* gallium aluminum arsenide (Ga5AlAs6) (No. 146), (0001)-plane biaxial strain: +3.6%: DFT (PBE) volume 25.3 Å³ per atom